Calculated properties

At the r²SCAN level, monoclinic In$_4$Al$_2$NSbAs$_4$ (Pm) shows a mean atomic volume of 25.0 Å^3/atom.

At the MACE-MPA-0 (machine-learned potential) level, TaVSn (Imma) shows a mean atomic volume of 17.7 Å^3/atom.

According to MACE-MPA-0 (machine-learned potential), tetragonal TiZn$_2$Si (P4/mmm) (ε$_{biax}$ = +2% in the (001) plane, all other strains zero) (remark: without LO-TO splitting) has a highest-frequency Γ mode without LO–TO splitting of 260 cm⁻¹.

At the HSE level, orthorhombic HgBe$_4$Se$_4$Te (Imm2) shows a mean atomic volume of 20.2 Å^3/atom.

At the WC level, cubic Y$_2$Sc$_6$O (Fm-3m) shows a theoretical band-gap energy of 0.00 eV.

According to PET-MAD-S 1.6 (machine-learned potential), trigonal CaPbWO$_6$ (P312) has a single-crystal elastic constant C44 of 35.79 GPa, a polycrystalline Poisson's ratio ν (Hill average) of 0.327, a longitudinal sound velocity v$_l$ (polycrystalline) of 4.656 km/s, a shear sound speed (polycrystalline) of 2.362 km/s and an elastic Debye temperature θ$_D$ of 327.6 K.

According to HSE, tetragonal ordered Cd$_{0.5}$Hg$_{0.5}$Se (P-4m2) (under 8 GPa) has a theoretical direct gap E$_g$,dir of 0.804 eV.

At the RS-DDH level, α-lead difluoride (Pnma) shows a theoretical band-gap energy of 6.42 eV. In experiments on PbF2 (CaF2 type, Fm-3m), the band gap is 5.0 eV (approximate).

According to HSE, orthorhombic BaAgAuS$_2$ (Cmme) has a cell parameter a of 6.075 Å, a b-axis lattice constant of 13.98 Å, a unit-cell parameter c of 5.531 Å, a mass per unit volume of 7.157 g cm⁻³ and an average nearest-neighbor distance of 2.591 Å.

At the GGA-PBEsol level, trigonal ZrSiCSn (P3m1) shows a lowest optical phonon frequency at Γ (imaginary shown as negative) of 36.11 cm⁻¹.

According to optB86b-vdW, trigonal Sn$_3$Pt$_2$S$_8$Se$_2$ (P3m1) (remark: doubtful: the gap is so narrow that the bands may be inverted) has an electron effective mass of 0.45 m_0.

According to r²SCAN, monoclinic Ag$_6$AsPS$_8$ (Pm) has a lowest optical phonon frequency at Γ (imaginary shown as negative) of 24.85 cm⁻¹.

At the DD-RSH-CAM level, tetragonal CdZnGeS$_4$ (I-4) shows a theoretical band-gap energy of 3.55 eV.

At the MACE-MPA-0 (machine-learned potential) level, triclinic BaSrB$_2$Se$_5$ (P1) shows a mean atomic volume of 30.7 Å^3/atom.

At the HSE level, tetragonal Ba$_2$Fe$_2$OS$_2$F$_2$ (I4/mmm) (remark: doubtful) shows a theoretical band-gap energy of 1.98 eV.

According to DD-r2SCANH, monoclinic AlBiO$_3$ (C2/m) ((001) biaxial strain, ε = +1%) has a theoretical band-gap energy of 4.48 eV.

At the GGA-PBEsol level, Ga4NP2Sb (Pmm2) shows a lowest optical phonon frequency at Γ (imaginary shown as negative) of 50.60 cm⁻¹.

At the r²SCAN level, cubic Rb$_2$LiIrO$_6$ (Fm-3m) shows an onset energy of strong light absorption (abs. coeff. 10/μm) of 1.261 eV, a R at 589 nm of 54.65 %, a RI at 589 nm of 2.459, an optical extinction coefficient at a wavelength of 589 nm of 3.118, a RI at 193 nm of 2.224 and an optical extinction coefficient at a wavelength of 193 nm of 0.853.

According to r²SCAN, orthorhombic SrAuZn$_2$Sn (Imm2) has an electron-phonon resistivity at 300 K of 23.9 micro-ohm cm.

At the LDA level, trigonal Fe$_2$Ga$_2$S$_5$ (P-3m1) (remark: not the ground state) shows a magnetic moment per atom of 0.76 μ_B/atom.

According to vdW-DF2, trigonal Hg$_4$OTe$_3$ (P3m1) has a DOS within ~0.2 eV of E$_F$ of 0.234 states/eV per atom.

At the HSE level, AuCu5 (P-62m) (on the lattice of AuZn5) shows a DOS within ~0.2 eV of E$_F$ of 0.257 states/eV per atom.

According to GGA-PBEsol, monoclinic Sc$_2$Ti$_4$O$_{11}$ (C2/m) has a hole effective mass m$_h$* harmonically averaged over directions of 2.131 m_0, a modulus of rigidity (Hill average) of 57.93 GPa, a Hill-averaged Young's modulus of 155.5 GPa, a polycrystalline Poisson's ratio ν (Hill average) of 0.342 and a longitudinal sound velocity v$_l$ (polycrystalline) of 7.944 km/s.

According to GGA-PBEsol, rhombohedral Na$_2$HfSO$_6$ (R-3) (remark: doubtful) has a hole effective mass m$_h$* harmonically averaged over directions of 2.139 m_0.